Computed values

Ag8Se (space group I4/mmm) by r2SCAN+rVV10 -> density 9.97 g/cm³, energy above competing phases 36 meV/atom, cohesive energy 3.12 eV/atom, states at Fermi level 0.22 per eV per atom
La3AlC3 (space group Pmma) by r2SCAN meta-GGA -> volume 22 Å³/atom